Computed values

## am-Al2O3 with a surface OH concentration of 7.2 per nm², S atom (in a molecule with no bond to the surface; bonded to 3 F) of intact adsorbed SF4, surface coverage 0.90 nm⁻²
r2SCAN ΔSCF on r2SCAN+rVV10 geometries results
remark: not checked against measurements; one small patch, and a learned potential made the glass; the surface is metastable, as it has a lower form; partly dissociated, with a bond stretched by over 18%; at best metastable, as a reacted form is lower
initial-state contribution to the S 2p3/2 core-level shift relative to S bonded to 4 F in gas-phase SF4: 1.09 eV

## Si(100)-(2×1):Cl with Cl–Si–Si–Cl dimers, S atom (in O2S; bonded to 2 O, and to Si of the surface) of reacted SO2 (inserted into a surface Si-Si bond), surface coverage 0.85 nm⁻²
r2SCAN ΔSCF on r2SCAN+rVV10 geometries results
remark: not checked against measurements; other products may be lower
initial-state contribution to the S 2p3/2 core-level shift relative to S bonded to 2 O in gas-phase SO2: -0.35 eV